BaZrO3 [I4/mcm], Cr substituting for Zr, 1 in 8 by HSE06 (remark: doubtful: it includes the strain energy of another functional's geometry) => ΔE_sub 5.74 eV
intermetallic Pt3Cu5 [Cmmm], Zn replacing Cu (site 1 of 3), 1 in 20 by r2SCAN => ΔE_sub -0.80 eV
B2 cobalt aluminide, As replacing Al, 1 in 16 by PBEsol (remark: doubtful) => net spin magnetization integrated over the cell 1.829 Bohr magnetons
intermetallic Zr5GaSn2 [I4/mcm] by SevenNet-l3i5 (machine-learned potential) => elastic modulus C44 25.72 GPa, ν (Hill average) 0.347, polycrystalline longitudinal sound velocity 4.488 km/s, polycrystalline transverse sound velocity 2.171 km/s, θ_D from the mean sound velocity 260.1 K
titanium rhodium silicide TiRh2Si [I4/mmm], neutral Ti on the Rh site, 32-atom cell, from the pure elements by r2SCAN+rVV10 => formation energy E_f 1.00 eV
potassium indium bismuth bromide K2InBiBr6 [R3] by PBE0-1/3 => computed largest gap near E_F 3.738 eV, computed occupied-unoccupied gap 3.738 eV
intermetallic CsNa5Bi2 [P3m1], (11-20) face, 13.6 Å film by r2SCAN => ionization energy 3.11 eV
Al7Co2GaIr4Rh2 [Cm], middle pair by r2SCAN => shortest Ga–Ga distance 4.109 angstrom
intermetallic NiAgCu4 [P-3m1], (10-10) face, 9.0 Å film by PBEsol (remark: doubtful: two programs disagree under PBEsol) => maximum site-projected spin moment 0.000 Bohr magnetons
Cr [Im-3m], (311) surface, 5.5 Å film by PBEsol => surface formation energy 3.99 J/m^2 [expt.: Cr (Im-3m): mean surface energy = 2.3 J/m² (solid at melting point)]
BaSc2S3 [P-3m1], In substituting for Sc, 1 in 8 by PBEsol => density of states within about 0.4 eV of the Fermi energy 0.438 states/eV per atom
Nb3C2 [R-3c], (0001) surface, 10.0 Å film by PET-OMat-S (machine-learned potential) => surface formation energy 2.97 J/m^2
Hf2GeSiO8 [Cmm2], Er substituting for Hf (site 1 of 2), 1 in 8 by r2SCAN => net spin magnetization integrated over the cell 3.926 Bohr magnetons, maximum site-projected spin moment 3.055 Bohr magnetons
Ag2BiF8Sb [I4/mmm] by PET-MAD-S 1.6 (machine-learned potential) => B_0 83 GPa
CGe5Sn6 [P1] by r2SCAN => density of states within about 0.4 eV of the Fermi energy 0.159 states/eV per atom
intermetallic Ag2Sn [I4/mmm], (1 0 0) face, 9.1 Å film by r2SCAN+SOC => density of states within about 0.2 eV of the Fermi energy 0.304 states/eV per atom